Formula	System	Theory	Remark	O-Al bond distance [Å]	r(O_surf–N_ads) [Å]
amorphous Al2O3 with 7.2 OH per nm²	surface O atom (bonded to Al, and to N of the adsorbate; 0.6 Å below the adsorbate-free surface's top heavy atom) beside reacted NH (turned into NH2 (with H from the slab, on O)), coverage 0.90 per nm²	r2SCAN+rVV10	one small patch, and a learned potential made the glass; the surface is metastable, as it has a lower form; other products may be lower	1.83	1.43